Computed values

ordered Mg₀.₂Cd₀.₈Te in I4̄m2, No. 119 by DFT (PBEsol) => C13 34.83 GPa, C33 50.28 GPa, C44 18.54 GPa
MgS₂SeZn₂ in P3m1, No. 156 by DFT (PBE) => C13 35.86 GPa, C33 114.1 GPa, C44 20.39 GPa
BiSbSnTe₄ in R3m, No. 160 by optB88-vdW => C13 21.22 GPa, C33 37.61 GPa, C44 25.14 GPa, Hill-averaged Poisson ratio 0.241
PdAgCuIn in P3m1 by DFT (PBE) => C13 85.39 GPa, C33 173.1 GPa, C44 41.94 GPa, Hill-averaged Poisson ratio 0.368, longitudinal sound velocity v_l (polycrystalline) 3.752 km s⁻¹, v_t (polycrystal) 1.715 km s⁻¹
GeSiW in I4mm, No. 107 by DFT (PBEsol) => C13 103.1 GPa, C33 455.8 GPa, C44 177.7 GPa, Hill-averaged Poisson ratio 0.188, longitudinal sound velocity v_l (polycrystalline) 6.260 km s⁻¹, v_t (polycrystal) 3.880 km s⁻¹
MoN₂Ti in P6̄m2, No. 187 by DFT (PBE) => C13 173.6 GPa, C33 547.7 GPa, C44 133.6 GPa
N₂SiZn in P3m1, No. 156 by DFT (PBE) => C13 78.98 GPa, C33 369.4 GPa, C44 72.36 GPa
InLi₂O₄Sc in I4̄m2, No. 119 by DFT (r2SCAN) => C13 80.00 GPa, C33 94.20 GPa, C44 85.24 GPa, Hill-averaged Poisson ratio 0.251, longitudinal sound velocity v_l (polycrystalline) 6.606 km s⁻¹, v_t (polycrystal) 3.807 km s⁻¹
ordered In₀.₈Al₀.₂P in I4̄, No. 82 by DFT (PBE) => C13 48.13 GPa, C33 94.03 GPa, C44 45.27 GPa
ordered Mg₀.₅Zn₀.₅Se in R3m, No. 160 by DFT (PBEsol) => C13 35.93 GPa, C33 97.31 GPa, C44 15.92 GPa
MgB2TiO6 in R-3 by DFT (PBEsol) => C13 80.24 GPa, C33 201.7 GPa, C44 69.82 GPa, Hill-averaged Poisson ratio 0.255
ordered AlP₀.₇₅As₀.₂₅ in R3m, No. 160 by DFT (PBEsol) => C13 44.50 GPa, C33 159.9 GPa, C44 38.76 GPa, Hill-averaged Poisson ratio 0.274, theoretical Vickers hardness (H_v, empirical model) 6.661 GPa, longitudinal sound velocity v_l (polycrystalline) 7.222 km s⁻¹
Al₂CuIr in P4/mmm, No. 123 by DFT (PBEsol) => C13 152.5 GPa, C33 219.4 GPa, C44 118.8 GPa
AlVC2 in P63mc by DFT (PBEsol) => C13 116.0 GPa, C33 176.3 GPa, C44 65.26 GPa
ordered InSe₀.₅S₀.₅ in P3̄m1, No. 164 by PBE+D3(BJ) => C13 13.95 GPa, C33 40.20 GPa, C44 9.92 GPa, Hill-averaged Poisson ratio 0.275
AlGaInN₃ in P3m1, No. 156 by DFT (PBEsol) => C13 96.31 GPa, C33 344.3 GPa, C44 68.35 GPa, Hill-averaged Poisson ratio 0.288, theoretical Vickers hardness (H_v, empirical model) 12.58 GPa
TaNbC2 in P-6m2 by DFT (PBEsol) => C13 142.8 GPa, C33 760.0 GPa, C44 66.73 GPa, Hill-averaged Poisson ratio 0.313, longitudinal sound velocity v_l (polycrystalline) 6.557 km s⁻¹, v_t (polycrystal) 3.423 km s⁻¹
ordered GaTe₀.₂₅Se₀.₇₅ in P3m1, No. 156 by PBE+D3(BJ) => C13 10.43 GPa, C33 38.16 GPa, C44 9.53 GPa
GaAlTeO6 in P-421m by DFT (PBE) => C13 127.0 GPa, C33 425.6 GPa, C44 113.8 GPa
TiWN in P3m1 by DFT (PBEsol) => C13 190.7 GPa, C33 469.4 GPa, C44 128.1 GPa, Hill-averaged Poisson ratio 0.277, longitudinal sound velocity v_l (polycrystalline) 6.394 km s⁻¹, v_t (polycrystal) 3.552 km s⁻¹
ordered Ta₀.₅Nb₀.₅Ru in P4/mmm, No. 123 by DFT (PBE) => C13 177.4 GPa, C33 334.5 GPa, C44 73.49 GPa
CHfNTi in P4/mmm, No. 123 by DFT (PBE) => C13 105.8 GPa, C33 520.8 GPa, C44 168.1 GPa
FeNiSe₂ in P3̄m1, No. 164 by DFT (PBEsol) => C13 102.3 GPa, C33 236.8 GPa, C44 33.72 GPa, Hill-averaged Poisson ratio 0.366, longitudinal sound velocity v_l (polycrystalline) 5.102 km s⁻¹, v_t (polycrystal) 2.347 km s⁻¹
BiSbBr6 in R3 by PBE+D3(BJ) => C13 5.18 GPa, C33 16.38 GPa, C44 4.88 GPa